First-principles data

Q: What does hybrid DFT (HSE06) give for Cr<sub>Zr</sub> in baddeleyite (ZrO<sub>2</sub>) (charge -2, spin 2, about C1 symmetry, nucleus: O with 2 Zr at 1.96 to 1.97 Å, 2.66 Å from the atom with the most spin)?
A: The smallest-magnitude principal value of the ¹⁷O hyperfine tensor is -3.57 MHz, the ¹⁷O HFC principal value A<sub>ii</sub> (second largest in magnitude) is -3.61 MHz, the oxygen-17 hyperfine interaction tensor eigenvalue farthest from zero is -6.25 MHz and the core-polarization contribution to the ¹⁷O isotropic hyperfine coupling constant is 0.35 MHz.

Q: What does hybrid DFT (HSE06) give for Si on Al's site next to Zn on Al's site in α-Al2O3 in R-3c (charge -1, spin 1/2, about C1 symmetry, nucleus: O with 3 Al at 1.79 to 1.91 Å, 2.36 Å from the atom with the most spin) (remark: this charge is never the stable one)?
A: The smallest-magnitude principal value of the ¹⁷O hyperfine tensor is -97.5 MHz, the ¹⁷O HFC principal value A<sub>ii</sub> (second largest in magnitude) is -97.6 MHz, the oxygen-17 hyperfine interaction tensor eigenvalue farthest from zero is -138 MHz and the core-polarization contribution to the ¹⁷O isotropic hyperfine coupling constant is 9.36 MHz.

Task: estimate the hybrid DFT (HSE06) result for Ta<sub>Hf</sub> in o-HfO<sub>2</sub> in Pca2<sub>1</sub>, No. 29 (charge -1, spin 1, about C1 symmetry, nucleus: O with 2 Hf at 2.08 Å and 1 Ta at 2.12 Å, 2.12 Å from the atom with the most spin) (remark: the electron may be partly the host's own).
Answer: smallest-magnitude principal value of the ¹⁷O hyperfine tensor 2.03 MHz, ¹⁷O HFC principal value A<sub>ii</sub> (second largest in magnitude) 3.47 MHz, oxygen-17 hyperfine interaction tensor eigenvalue farthest from zero 6.37 MHz and core-polarization contribution to the ¹⁷O isotropic hyperfine coupling constant 0.34 MHz